O vacancy near the interface of the (001) face of monoclinic HfO2 on amorphous SiO2, 2.0 Å deep in the a-SiO2 layer measured from interface 1, bonded to 2 Si
functional: HSE
remark: one site in one model; a metastable level; this method missed its lab check; includes rebonding
optical level for charge +1 to +2, above the valence-band maximum of monoclinic HfO2: 1.10 eV
Franck-Condon shift in the final state of the +1 → +2 charge transition: 3.16 eV
mass-weighted displacement ΔQ between charge states +2 and +1: 11.6 amu^½ Å